DFT results

Compound, Space group, Case, Method, Result
tetragonal NbSi4C5, No. 119, -, PET-OMat-S (machine-learned potential), bulk elastic modulus 197 GPa
SiSn, P63mc, -, WC, enthalpy of formation 0.15 eV per atom
cubic BaSrHfTiO6, No. 216, -, PBEsol, unit-cell parameter a 8.052 angstrom; ρ_calc 6.963 g/cm^3; ⟨dNN⟩ 2.151 angstrom; d_min(Sr–first shell) 2.847 angstrom; longest Sr–neighbour distance in the first coordination sphere 2.847 angstrom
trigonal CsBiRe2O8 (cesium bismuth rhenium oxide), No. 164, -, LDA, electronic density of states near the Fermi level (within about 0.4 eV) 0.446 states/eV per atom
tetragonal AgScTa2O7 (silver scandium tantalum oxide), No. 123, -, PBEsol, enthalpy of formation -2.34 eV per atom
cubic intermetallic HfAg3, No. 221, at the lattice parameters of HfRh3, PBE, electronic density of states near the Fermi level (within about 0.2 eV) 1.112 states/eV per atom; avg. Fermi velocity vF 3.121 10⁵ m/s
orthorhombic GeSi3, No. 44, +1% isotropic strain within the (010) plane, PBE0@PBE, calculated energy band gap 1.47 eV
cubic intermetallic Sr2SmIn, No. 225, -, PBE, electronic density of states near the Fermi level (within about 0.2 eV) 3.433 states/eV per atom; avg. Fermi velocity vF 0.682 10⁵ m/s; spin polarisation in the vicinity of the Fermi level 83.34 %; largest atomic spin magnetic moment 5.737 μB
rhombohedral La2BiFeO6 (lanthanum bismuth iron oxide), No. 148, -, MACE-MPA-0 (machine-learned potential), shear modulus (VRH average) 33.83 GPa; VRH Young's modulus 90.57 GPa; single-crystal elastic constant C11 190.5 GPa; single-crystal elastic constant C12 92.89 GPa; single-crystal elastic constant C13 46.14 GPa; single-crystal elastic constant C33 125.5 GPa
cubic Cd2Ta2O7 (cadmium pyrotantalate), No. 227, "+3% (001) biaxial strain, out-of-plane dimension fixed", HSE06@PBE, calculated Eg (direct) 3.689 eV
tetragonal Ca3LaGe8 (calcium lanthanum germanide), No. 115, -, r²SCAN, cell volume per atom 23.7 A^3/atom
rhombohedral GaIn6P7 (gallium indium phosphide), No. 160, -2.4% isotropic strain within the (0001) plane, PET-OMat-S (machine-learned potential), cell volume per atom 24.8 A^3/atom